First-principles data

Compound & System & Functional & Remark & Negative of the energy of occupied level 23 relative to vacuum, counted from the highest, degenerate levels grouped [eV] & Negative of the energy of occupied level 24 relative to vacuum, counted from the highest, degenerate levels grouped [eV] & Negative of the energy of occupied level 25 relative to vacuum, counted from the highest, degenerate levels grouped [eV] & Negative of the energy of occupied level 26 relative to vacuum, counted from the highest, degenerate levels grouped [eV] & Negative of the energy of occupied level 27 relative to vacuum, counted from the highest, degenerate levels grouped [eV] & Negative of the energy of occupied level 28 relative to vacuum, counted from the highest, degenerate levels grouped [eV] \\
\hline
gaseous APTES & name: (3-aminopropyl)triethoxysilane & G0W0@ωB97X-D3(BJ)//ωB97X-D3(BJ) & not checked against measurements & 20.6 & 21.6 & 24.1 & 27.4 & 30.8 & 31.6 \\